At the transition-state theory with Eckart tunneling on PBE0-D3(BJ)//ωB97X-D3(BJ) level, the gas-phase addition pathway from MoO2I2 + HCl to MoO(OH)ClI2 (remark: not checked against measurements; part of the path wasn't followed, so the barrier may be higher; may be far slower at low pressure) shows a log10 of the rate constant in cm³ molecule⁻¹ s⁻¹ (100 °C, high-pressure limit) of -20.0, a log10 of the rate constant in cm³ molecule⁻¹ s⁻¹ (200 °C, high-pressure limit) of -18.6, a log10 of the rate constant in cm³ molecule⁻¹ s⁻¹ (300 °C, high-pressure limit) of -17.7 and a log10 of the rate constant in cm³ molecule⁻¹ s⁻¹ (400 °C, high-pressure limit) of -17.1.